First-principles data

- Mg2Pb5S5Se2 (Cm, no. 8), neutral selenium on the sulfur site (site 4 of 5), 42-atom cell, from the pure elements: DFT-LDA (remark: doubtful: it includes the strain energy of another functional's geometry) defect formation enthalpy ΔH_f 0.18 eV
- Sr3PdP4 (Immm, no. 71), (010) surface plane, 13.6 Å film: DFT (PBEsol) vacuum work function 3.38 eV
- β-platinic oxide (Pnnm, no. 58), (001) surface plane, 6.3 Å film: HSE06 hybrid DFT (remark: doubtful) E_vac − E_VBM 6.18 eV
- Nb6Mo5Co (Immm, no. 71), (001) surface plane, 13.5 Å film: r2SCAN meta-GGA vacuum work function 4.60 eV
- monoclinic Ga2S3 (Cc), Ge substituting for Ga (site 2 of 2), 1 in 12: DFT (PBEsol) ΔE_sub 1.88 eV
- BiSb2Te4 (R-3m, no. 166): r2SCAN+D3(BJ) cell length a 4.479 Å, unit-cell parameter c 39.64 Å
- ordered Hf0.5Ti0.5Se2 (Pc, no. 7): SevenNet-l3i5+D3(BJ) (machine-learned potential) bulk modulus B_0 73 GPa
- SnPt4Se10 (P-3m1, no. 164), neutral selenium on the platinum site (site 2 of 2), 45-atom cell, from the pure elements: HSE06+D3(BJ) (remark: doubtful: it includes the strain energy of another functional's geometry) defect formation enthalpy ΔH_f 2.08 eV